DFT results

compound  case  method  remark  ground-state Bader charge of Hf [e]  QTAIM charge of Hf in the presence of the core hole, including the hole's charge [e]
bare (001) surface of monoclinic HfO₂  surface Hf atom (bonded to 6 O, and to O of the adsorbate; 1.1 Å below the adsorbate-free surface's top heavy atom) beside intact adsorbed N2O, adsorbed at an areal density of 0.95/nm²  r²SCAN on r²SCAN+rVV10 geometries  the surface is metastable, as it has a lower form  2.63  2.77